GGA-PBEsol run on zinc-blende ZnS (F-43m), +2% uniaxial strain along [111], other dimensions held finished: energy relative to the unstrained cell = 3.069 meV/atom, uniaxial stress, positive in tension = 2.792 GPa
MACE-MPA-0 (machine-learned potential) run on A15 Ti3Ir, (111) biaxial strain, ε_∥ = -3%, ε_⊥ = 0 finished: energy relative to the unstrained cell = 40.82 meV/atom, mean in-plane stress, positive in tension = -15.93 GPa
GGA-PBE run on Cd2Zn3Se4Te (Imm2), +1.5% isotropic strain within the (001) plane finished: energy relative to the unstrained cell = 1.909 meV/atom, mean in-plane stress, positive in tension = 0.816 GPa
PET-OMat-S (machine-learned potential) run on ordered NiSi0.25Ge0.75 (Pm), [001]–[010] shear strain: +3.6% finished: energy relative to the unstrained cell = 3.856 meV/atom, shear stress = 2.591 GPa
PET-OMat-S (machine-learned potential) run on hexagonal iron selenide (P6_3/mmc), +0.75% isotropic strain within the (0001) plane finished: energy relative to the unstrained cell = 0.942 meV/atom, mean in-plane stress, positive in tension = 1.229 GPa
PET-OMat-S+D3(BJ) (machine-learned potential) run on ordered Ge0.25Si0.75C (P3m1), +0.75% [0001] uniaxial strain finished: energy relative to the unstrained cell = 0.872 meV/atom, uniaxial stress, positive in tension = 3.615 GPa
PET-OMat-S (machine-learned potential) run on MnFeNi2 (Pmmm), (100) biaxial strain, ε_∥ = +2%, ε_⊥ = 0 finished: energy relative to the unstrained cell = 9.831 meV/atom, mean in-plane stress, positive in tension = 6.561 GPa
PET-OMat-S (machine-learned potential) run on Yb2RbTlS2Se2 (R3m), -3.6% biaxial strain in the (0001) plane, other dimensions held finished: energy relative to the unstrained cell = 24.71 meV/atom, mean in-plane stress, positive in tension = -4.253 GPa
PET-OMat-S (machine-learned potential) run on InCrO3 (R3c), (11-20) biaxial strain, ε_∥ = +2%, ε_⊥ = 0 finished: energy relative to the unstrained cell = 10.31 meV/atom, mean in-plane stress, positive in tension = 6.797 GPa
GGA-PBE run on SnSiO4 (Cmmm), +1% uniaxial strain along [001], other dimensions held finished: energy relative to the unstrained cell = 1.254 meV/atom, uniaxial stress, positive in tension = 4.419 GPa
GGA-PBE run on SiO2 (P6222), -1% uniaxial strain along [11-20] finished: energy relative to the unstrained cell = 0.593 meV/atom, uniaxial stress, positive in tension = -1.232 GPa
DFT-LDA run on AgCu (P3m1), -0.75% biaxial strain in the (11-20) plane (remark: doubtful) finished: energy relative to the unstrained cell = 0.799 meV/atom